Calculated properties

## Al2ZnGeO6 in R3
HSE06+BSE results
refractive index at 589 nm with excitons: 1.896